Simulation summary

FeNb2O3 (space group No. 123) by DFT (r2SCAN) => total magnetic moment per atom 0.00 μB per atom